Calculated properties

According to PBE, P<sub>Se</sub> (site 2 of 2) in HfSSe (R3m) (1 of 8 replaced) (remark: doubtful) has a total spin magnetic moment of the cell of 0.485 μB and a maximum site-projected spin moment of 0.082 μB.
At the LDA level, a (100) slab of Al<sub>2</sub>GaP<sub>3</sub> (I-4m2) (7.7 Å slab) shows an electron affinity χ of 4.45 eV.
At the PET-MAD-S 1.6 (machine-learned potential) level, a (11-20) slab of PdSe (P6<sub>3</sub>/mmc) (7.6 Å slab) shows a surface energy σ of 0.51 J/m².
At the SevenNet-l3i5 (machine-learned potential) level, LiNbO3-type SnZnO<sub>3</sub> shows a ΔE<sub>f</sub> of -1.52 eV/atom.
According to PBEsol, a (100) slab of ordered GeS<sub>0.75</sub>Se<sub>1.25</sub> (C2) (5.1 Å slab) has an electron affinity χ of 4.37 eV.
According to PBEsol, Cu<sub>Co</sub> in CoPtO<sub>2</sub> (R-3m) (25% Cu-doped) has a near-Fermi-level density of states (DOS, window half-width ≈ 0.4 eV) of 0.443 states/eV per atom, a spin polarization near E<sub>F</sub> of -17.42 % and a maximum site-projected spin moment of 0.631 μB.
According to RPBE, a (001) slab of CrB-type CaSi (5.8 Å slab) has a near-Fermi-level density of states (DOS, window half-width ≈ 0.2 eV) of 1.101 states/eV per atom.
According to PBEsol, a (001) slab of C54 TiSi<sub>2</sub> (6.4 Å slab) (remark: doubtful: it includes the strain energy of another functional's geometry) has a surface energy σ of 2.25 J/m².
At the LDA level, a (100) slab of Au (I4/mmm) (11.9 Å slab) shows a near-Fermi-level density of states (DOS, window half-width ≈ 0.2 eV) of 0.311 states/eV per atom.
According to PBE, neutral V<sub>In</sub> (next to 3 Pb) in PbGaIn<sub>2</sub>Sr<sub>2</sub> (P3m1) (24-atom simulation cell, with respect to the elemental phases) has a formation energy of 0.26 eV.
At the MACE-MPA-0+D3(BJ) (machine-learned potential) level, a neutral H interstitial in H2CdO2 (P-3m1) (under +1% of biaxial strain in the (0001) plane (on the ordered crystal's own axes), 45-atom cell, from the pure elements) shows a formation energy of -0.26 eV.
According to AM05, a neutral N interstitial in AuAg3 (Cmmm) (32-atom cell) (remark: doubtful) has a near-Fermi-level density of states (DOS, window half-width ≈ 0.4 eV) of 0.292 states/eV per atom.